Simulation summary

Calculations on aqueous [Y(HO2)(H2O)6]²⁺ (distorted dodecahedral, singlet, ligand bound by 1 O and 1 OH, protonated at coordinated O; ligand, in any protonation state: peroxide) with B3LYP-D4/C-PCM with no outer waters yield a harmonic wavenumber of the highest-frequency mode of 3836 cm^-1.
Calculations on the gas-phase reaction HF + Si(OSiH3)3 → H + SiF(OSiH3)3 (second reactant: a molecular model of an E′ centre, which is a threefold Si with an unpaired electron; surface modeled: silica) with transition-state theory with Eckart tunneling on ωB97M-V//ωB97X-D3(BJ) (remark: not checked against measurements) yield a log10 of the high-pressure-limit rate constant (cm³ molecule⁻¹ s⁻¹) at 100 °C of -21.0, a log10 of the high-pressure-limit rate constant (cm³ molecule⁻¹ s⁻¹) at 200 °C of -19.4, a log10 of the high-pressure-limit rate constant (cm³ molecule⁻¹ s⁻¹) at 300 °C of -18.3 and a log10 of the high-pressure-limit rate constant (cm³ molecule⁻¹ s⁻¹) at 400 °C of -17.5.
With ωB97X-D3(BJ), we obtain for gaseous TiBr3⁺ (singlet, cation of: titanium tribromide) a harmonic vibrational wavenumber (mode 1 of 6, in increasing order) of 80 cm^-1, a harmonic vibrational wavenumber (mode 2 of 6, in increasing order) of 86 cm^-1, a harmonic vibrational wavenumber (mode 3 of 6, in increasing order) of 87 cm^-1, a harmonic vibrational wavenumber (mode 4 of 6, in increasing order) of 331 cm^-1, a harmonic vibrational wavenumber (mode 5 of 6, in increasing order) of 472 cm^-1 and a harmonic vibrational wavenumber (mode 6 of 6, in increasing order) of 472 cm^-1.
With LAK ΔSCF on r²SCAN geometries, we obtain for an O atom (of a hydroxyl; neighbours Zn at 1.92 Å (which has 4 O), In at 2.18 Å (5 O); H at 0.990 Å; 0.99 Å from the defect) at interstitial H (charge +1; as a hydroxyl; nearest metals Zn at 2.4 Å, In at 2.5 Å, Ga at 2.5 Å, Ga at 2.5 Å and Zn at 2.6 Å) in amorphous InGaZnO_x (In/Ga/Zn molar ratio 2/1/2) (remark: a learned potential made the glass; without the cell's charged background, about 0.2 eV higher per unit of positive charge) an O 1s core-level binding energy shift relative to the O average in the defect-free film of 1.71 eV.